Calculated properties

## monoclinic Bi3SbSe2Te4 (No. 6)
GW (G0W0@r2SCAN) results
calculated minimum direct band gap: 0.557 eV

## rhombohedral Br2INa (No. 166)
HSE06 results
calculated minimum direct band gap: 2.472 eV
hole effective mass (harmonic mean over directions): 1.472 m₀

## monoclinic tungsten oxide tetrafluoride (No. 15)
HSE06 results
calculated minimum direct band gap: 6.246 eV

## triclinic selenium monosulfide (No. 1), at 6 GPa
HSEsol results
calculated minimum direct band gap: 1.893 eV

## PbBi2HfO6 (R3)
HSE06 results
calculated minimum direct band gap: 3.574 eV
median optical transition energy: 7.375 eV

## 15R-silicon carbide, -0.8% uniaxial strain along [1-100]
GFN1-xTB (tight binding) results
calculated minimum direct band gap: 3.101 eV
experiment: unstrained SiC (3C, F-43m): smallest direct gap = 6.0 eV (298 K)

## orthorhombic CH3GeNO (No. 62), at 6 GPa
HSE06+D3 results
calculated minimum direct band gap: 6.548 eV

## monoclinic MoO6Sr3 (No. 12)
CAM-B3LYP results
calculated minimum direct band gap: 6.965 eV
median optical transition energy: 12.52 eV

## monoclinic Hg2MgTe6Zn3 (No. 5), +0.8% biaxial strain in the (001) plane
revM11 results
calculated minimum direct band gap: 5.534 eV

## monoclinic TCNE (No. 14)
HSE06+D3 results
calculated minimum direct band gap: 3.290 eV

## trigonal H6MgPbSr (No. 156)
HSEsol results
calculated minimum direct band gap: 2.843 eV
hole effective mass (harmonic mean over directions): 0.482 m₀

## monoclinic B2O9S2 (No. 5), +1% biaxial strain in the (001) plane
HSE06+D3 results
calculated minimum direct band gap: 9.451 eV
hole effective mass (harmonic mean over directions): 2.616 m₀
strain-induced change in total energy: 0.882 meV/atom
⟨σ∥⟩ (tension positive): 1.702 GPa